First-principles data

We ran BEEF-vdW on rev-vdW-DF2 geometries on an ordered monolayer of the thiol C6H5F9S (R-SH → RS* + ½ H2, R = 1H,1H,2H,2H-perfluorohexyl) on clean iridium (111) surface (remark: this kind of calculation missed its lab check) and found that its most stable coverage by energy per molecule (among 2.24, 2.62 and 3.14) is 2.62 molecules/nm².
When an ordered monolayer of the phosphonic acid C11H25O4P (R-PO(OH)2 → RPO3H* + ½ H2, R = 11-hydroxyundecyl) on clean aluminum (111) surface is calculated with r2SCAN+rVV10 on rev-vdW-DF2 geometries (remark: this kind of calculation missed its lab check), the most stable coverage by energy per molecule (among 3.63, 4.15 and 4.84) is 4.15 molecules/nm².
We ran optB88-vdW on rev-vdW-DF2 geometries on an ordered monolayer of the amine C18H39N (R-NH2 → RNH2*, R = octadecyl) on clean rutile SnO2(110) (remark: this kind of calculation missed its lab check; sensitive to the slab's thickness; at one density or more, not every molecule is bonded to the surface) and found that its most stable coverage by energy per molecule (among 2.33, 3.11 and 4.66) is 2.33 molecules/nm².
We ran BEEF-vdW on rev-vdW-DF2 geometries on an ordered monolayer of the phosphonic acid C11H26NO3P (R-PO(OH)2 → RPO3H* + ½ H2, R = 11-aminoundecyl) on unfunctionalized NiAl(110) (remark: this kind of calculation missed its lab check) and found that its molecular surface concentration (3.46 or 4.33, whichever has the lower energy per molecule) is 4.33 molecules/nm².
When an ordered monolayer of the alcohol C4H10O (R-OH → RO* + H*, R = butyl, H* on a surface anion) on clean h-La2O3(0001) surface is calculated with r2SCAN+rVV10 on rev-vdW-DF2 geometries (remark: this kind of calculation missed its lab check; at one density or more, includes a rearrangement of the surface), the most stable coverage by energy per molecule (among 2.99, 3.74 and 4.99) is 3.74 molecules/nm².
We ran BEEF-vdW on rev-vdW-DF2 geometries on an ordered monolayer of the amine C6H7N (R-NH2 → RNH2*, R = phenyl) on unfunctionalized GaN(10-10) (remark: this kind of calculation missed its lab check; at one density or more, protons moved, so the layer isn't quite the equation's product) and found that its most stable coverage by energy per molecule (among 2.43, 3.04 and 4.06) is 3.04 molecules/nm².
We ran rev-vdW-DF2 on an ordered monolayer of the sulfonic acid C4H10O3S (R-SO3H → RSO3* + ½ H2, R = butyl) on clean silver (111) surface (remark: this kind of calculation missed its lab check) and found that its most stable coverage by energy per molecule (among 3.47, 3.97 and 4.63) is 3.97 molecules/nm².
When an ordered monolayer of the amine C10H6F17N (R-NH2 → RNH2*, R = 1H,1H,2H,2H-perfluorodecyl) on unfunctionalized AlN(10-10) is calculated with r2SCAN+rVV10 on rev-vdW-DF2 geometries (remark: this kind of calculation missed its lab check; at one density or more, protons moved, so the layer isn't quite the equation's product), the most stable coverage by energy per molecule (among 2.16, 2.59 and 3.24) is 2.16 molecules/nm².
When an ordered monolayer of the thiol C6HF5S (R-SH → RS* + H*, R = pentafluorophenyl, H* on a surface anion) on unmodified ZrO2(-111) in the monoclinic phase is calculated with optB88-vdW on rev-vdW-DF2 geometries (remark: this kind of calculation missed its lab check), the molecular surface concentration (2.25 or 3.38, whichever has the lower energy per molecule) is 2.25 molecules/nm².
We ran rev-vdW-DF2 on an ordered monolayer of the thiol C12H23F3S (R-SH → RS* + H*, R = 12,12,12-trifluorododecyl, H* on a surface anion) on clean (0001) facet of α-phase Al2O3 (remark: this kind of calculation missed its lab check; at one density or more, protons moved, so the layer isn't quite the equation's product; at one density or more, includes a rearrangement of the surface; at one density or more, a surface atom has sunk, which raises the work function, and another form may be as low) and found that its most stable coverage by energy per molecule (among 2.56, 3.41 and 3.83) is 3.83 molecules/nm².
When an ordered monolayer of the phosphonic acid C18H39O3P (R-PO(OH)2 → RPO3H* + ½ H2, R = octadecyl) on unfunctionalized TiN(100) is calculated with BEEF-vdW on rev-vdW-DF2 geometries (remark: this kind of calculation missed its lab check), the most stable coverage by energy per molecule (among 3.2, 3.74 and 4.48) is 3.74 molecules/nm².
When an ordered monolayer of the sulfonic acid C4H10O3S (R-SO3H → RSO3* + ½ H2, R = butyl) on clean nickel (111) surface is calculated with optB88-vdW on rev-vdW-DF2 geometries (remark: this kind of calculation missed its lab check), the most stable coverage by energy per molecule (among 3.21, 3.85 and 4.81) is 3.21 molecules/nm².
We ran optB88-vdW on rev-vdW-DF2 geometries on an ordered monolayer of the sulfonic acid C4H10O3S (R-SO3H → RSO3* + ½ H2, R = butyl) on clean platinum (111) surface (remark: this kind of calculation missed its lab check; at one density or more, includes a rearrangement of the surface) and found that its most stable coverage by energy per molecule (among 3.75, 4.28 and 5) is 4.28 molecules/nm².
When an ordered monolayer of the alkyne C10H18 (Si-H* + R-C≡CH → Si-CH=CHR*, R = octyl) on H–Si(110) (one H on each surface Si) is calculated with rev-vdW-DF2 (remark: this kind of calculation missed its lab check), the molecular surface concentration (3.19 or 4.79, whichever has the lower energy per molecule) is 3.19 molecules/nm².
When an ordered monolayer of the carboxylic acid C8H8O2 (R-COOH → RCOO* + H*, R = benzyl, H* on a surface anion) on bare monoclinic WO3(001) is calculated with BEEF-vdW on rev-vdW-DF2 geometries (remark: this kind of calculation missed its lab check; at one density or more, protons moved, so the layer isn't quite the equation's product), the molecular surface concentration (1.84 or 3.69, whichever has the lower energy per molecule) is 3.69 molecules/nm².
When an ordered monolayer of the carboxylic acid C11H5F17O2 (R-COOH → RCOO* + H*, R = 1H,1H,2H,2H-perfluorodecyl, H* on a surface anion) on bare tetragonal SrTiO3(001), TiO2-ended is calculated with rev-vdW-DF2 (remark: this kind of calculation missed its lab check), the most stable coverage by energy per molecule (among 1.65, 2.2 and 3.3) is 1.65 molecules/nm².